Computed values

CdGaAlSTeSe2 [P1]
functional: hybrid DFT (HSE06)
remark: doubtful: it includes the strain energy of another functional's geometry
alloy formation enthalpy from the P1 parent compounds CdGaAlSSe3 and CdGaAlSTe3: 7.310 meV atom⁻¹